First-principles data

r²SCAN predicts that GaZn₃Cu₄Ca₂ in P4̄m2 has a nearest neighbours (Cu–Zn) of 2.42 Å, a nearest neighbours (Cu–Ga) of 2.47 Å and a nearest neighbours (Ca–Cu) of 3.17 Å.
r2SCAN+rVV10 gives CaTl₃Na₃I₈ in R3̄m a nearest neighbours (Ca–I) of 3.15 Å, a nearest neighbours (Na–I) of 3.20 Å and a nearest neighbours (Tl–I) of 3.47 Å.
r²SCAN gives Ga₂La₂Ca in P4/mbm a nearest neighbours (Ga–Ga) of 2.66 Å, a nearest neighbours (Ca–Ga) of 3.27 Å and a nearest neighbours (La–Ga) of 3.28 Å.
r²SCAN predicts that ScAgSbS₄ in Imma has a nearest neighbours (Ag–S) of 2.49 Å, a nearest neighbours (Sc–S) of 2.59 Å and a nearest neighbours (Sb–S) of 2.60 Å.
r²SCAN gives Zn₆PdIrBa₂ in Fm3̄m a nearest neighbours (Ir–Zn) of 2.43 Å, a nearest neighbours (Pd–Zn) of 2.45 Å and a nearest neighbours (Ba–Zn) of 3.45 Å.
r²SCAN predicts that PaCa₃N₄ in P2/c has a nearest neighbours (Pa–N) of 2.22 Å and a nearest neighbours (Ca–N) of 2.45 Å.
r2SCAN+U predicts that Rb3Ac3PuO8 in R-3m has a nearest neighbours (Pu–O) of 2.28 Å, a nearest neighbours (Ac–O) of 2.51 Å and a nearest neighbours (Rb–O) of 3.01 Å.
r²SCAN gives MnCrB in C2/m a nearest neighbours (B–B) of 1.90 Å, a nearest neighbours (Mn–B) of 2.17 Å and a nearest neighbours (Cr–B) of 2.19 Å.